First-principles data

the CH3C(CH)(CH3)NH2/Mo(110) adsorption system was studied in rev-vdW-DF2, where its shortest adsorbate-to-substrate C–Mo bond distance equals 2.21 Å, its shortest adsorbate-to-substrate H–Mo bond distance equals 1.96 Å, its shortest adsorbate-to-substrate N–Mo bond distance equals 2.27 Å, its C-H bond length of the adsorbed species equals 1.17 Å, its internal C-C bond length of the adsorbate equals 1.54 Å and its C-N bond length of the adsorbed species equals 1.52 Å.